Compound	Symmetry	Functional	Closest La–Ga contact distance [Å]	Shortest La–La distance [Å]	Closest La–In contact distance [Å]
La12In3Ga	#123	r2SCAN	3.49	3.49	3.57